{"compound": "orthorhombic Be3 Hg1 S2 Se2", "space_group": "Pmm2", "method": "DFT-PBEsol", "elastic-constant Debye temperature TD [K]": 352.4}
{"compound": "cubic Si4 Ta3 Ti1", "space_group": "Pm-3m", "method": "DFT-PBE", "crystal density [g/cm^3]": 8.581, "⟨dNN⟩ [Å]": 2.572, "cell length a [Å]": 5.143, "average nearest-neighbor distance at the 6-coordinate Si site [Å]": 2.572}
{"compound": "monoclinic Cr1 Pt1 Te4", "space_group": "P2/m", "system": "under an applied pressure of 8 GPa", "method": "DFT-PBE", "density of states within about 0.2 eV of the Fermi energy [states/eV per atom]": 0.326, "near-EF spin polarization [%]": 8.27, "maximum site-projected spin moment [μ_B]": 3.235}
{"compound": "orthorhombic N2 Sc1 Ti1", "space_group": "Pmmn", "system": "+2% uniaxial deformation along [010]", "method": "DFT-PBEsol", "calculated band gap [eV]": 0.00}
{"compound": "cubic Cd1 Er1 In1 Y1", "space_group": "F-43m", "method": "PET-OMat-S (machine-learned potential)", "formation enthalpy [eV/atom]": -0.43}
{"compound": "rock-salt BaS", "expt.": "smallest direct gap = 3.94 eV (NaCl type, single crystal, 2 K, direct gap at X point)", "method": "revTPSS", "calculated direct band gap [eV]": 2.356}
{"compound": "rhombohedral C2 Ge1 Si2", "space_group": "R3m", "system": "under an applied pressure of 0.5 GPa", "method": "GFN1-xTB (tight binding)", "remark": "doubtful: it relaxed to a cell whose proportions differ from the given one's by over 8%", "atomic volume [A^3/atom]": 13.9}
{"compound": "monoclinic C6 Si5 Sn1", "space_group": "Pm", "system": "(001) in-plane biaxial strain of -1.5%", "method": "DFT-PBEsol", "maximum distance from C to its first-shell neighbors [Å]": 2.125}
{"compound": "Nb2 S1 Se3", "system": "nanosheet", "method": "MS2", "remark": "doubtful: it includes the strain energy of another functional's geometry", "formation enthalpy [eV/atom]": -0.95}
{"compound": "rhombohedral C3 Hf2 N1 Ti2", "space_group": "R-3m", "system": "+2% biaxial strain parallel to (0001), zero out-of-plane strain", "method": "PET-OMat-S (machine-learned potential)", "elastic strain energy [meV per atom]": 15.75, "half-trace of the in-plane stress tensor (compression negative) [GPa]": 10.84}
{"compound": "alpha-quartz SiO2", "space_group": "P3_221", "method": "r²SCAN+rVV10", "remark": "doubtful: it includes the strain energy of another functional's geometry", "ΔE relative to C2221 [meV per atom]": -18.30}
{"compound": "hexagonal Lu1 Pt1 Sn1", "space_group": "P-62m", "system": "(0001) in-plane biaxial strain of +3%", "method": "DFT-r2SCAN", "density of states within about 0.2 eV of the Fermi energy [states/eV per atom]": 0.289, "half-trace of the in-plane stress tensor (compression negative) [GPa]": 3.652}